Formula	Symmetry	Method	Computed lowest direct bandgap [eV]
Ag7AsS6	P213	HSE06+D3	1.56